According to r2SCAN, Zr₅Hg in P4/mmm (remark: without LO-TO splitting) has an ω_max(Γ) of 190 cm-1.
At the r2SCAN+rVV10+SOC level, SrAuZn₂Sn in Imm2 shows an average volume per atom of 21.9 Å3/atom.
According to rVV10, PtSeSO₈ in Cm (+0.8% biaxial strain in the (010) plane) has a minimum optical phonon frequency ω_min at the Γ point (imaginary modes negative) of 78.41 cm-1.
According to r2SCAN, BeCdO₂ in I4̄2d has an average volume per atom of 10.4 Å3/atom.